{"compound": "NPdV2", "space_group": "R3m", "method": "BLYP", "electronic DOS in a window of about ±0.2 eV centered on the Fermi energy [states/eV per atom]": 0.786, "average Fermi velocity [10⁵ m/s]": 2.743}
{"compound": "TaTi2W5", "space_group": "C2/m", "system": "+1.5% biaxial strain in the (001) plane", "method": "LDA", "electronic DOS in a window of about ±0.2 eV centered on the Fermi energy [states/eV per atom]": 0.907}
{"compound": "CN3TiV3", "space_group": "Pm-3m", "method": "PBEsol", "electronic DOS in a window of about ±0.2 eV centered on the Fermi energy [states/eV per atom]": 0.663, "Hill-averaged shear modulus G_H [GPa]": 195.2, "Young's modulus (Voigt–Reuss–Hill average) [GPa]": 489.0, "elastic constant C11 [GPa]": 655.8, "elastic constant C12 [GPa]": 166.1, "elastic constant C44 [GPa]": 167.7}
{"compound": "AgAuZn8", "space_group": "P2/m", "system": "on the lattice of Ni8AgAu", "method": "r2SCAN", "electronic DOS in a window of about ±0.2 eV centered on the Fermi energy [states/eV per atom]": 0.244}
{"compound": "Mg2PbSc", "space_group": "P4/mmm", "method": "HSE06", "electronic DOS in a window of about ±0.2 eV centered on the Fermi energy [states/eV per atom]": 0.311, "average Fermi velocity [10⁵ m/s]": 7.723, "Hill-averaged shear modulus G_H [GPa]": 39.63, "Young's modulus (Voigt–Reuss–Hill average) [GPa]": 95.63, "elastic constant C11 [GPa]": 104.0, "elastic constant C12 [GPa]": 44.90}
{"compound": "hexagonal vanadium disilicide", "system": "+2.4% uniaxial strain along [11-20], other dimensions held", "method": "WC", "electronic DOS in a window of about ±0.2 eV centered on the Fermi energy [states/eV per atom]": 0.571}
{"compound": "InPd", "space_group": "P6_3/mmc", "system": "on the lattice of AuIn", "method": "HSE06", "electronic DOS in a window of about ±0.2 eV centered on the Fermi energy [states/eV per atom]": 0.310, "average Fermi velocity [10⁵ m/s]": 10.19}
{"compound": "HfMoS3Te", "space_group": "P3m1", "system": "at 2 GPa", "method": "HSE12s", "electronic DOS in a window of about ±0.2 eV centered on the Fermi energy [states/eV per atom]": 0.434}
{"compound": "C4Ca3Ir", "space_group": "C2/m", "method": "r2SCAN", "electronic DOS in a window of about ±0.2 eV centered on the Fermi energy [states/eV per atom]": 0.231}
{"compound": "B4CaNb", "space_group": "P6/mmm", "method": "r²SCAN-L", "electronic DOS in a window of about ±0.2 eV centered on the Fermi energy [states/eV per atom]": 0.330}
{"compound": "Bi2In2Sn", "space_group": "C2/m", "method": "PBEsol", "remark": "doubtful", "electronic DOS in a window of about ±0.2 eV centered on the Fermi energy [states/eV per atom]": 0.363}
{"compound": "Ba2V2Se2OF2", "space_group": "I4/mmm", "method": "PBEsol+SOC", "remark": "not the ground state; doubtful", "electronic DOS in a window of about ±0.2 eV centered on the Fermi energy [states/eV per atom]": 0.589}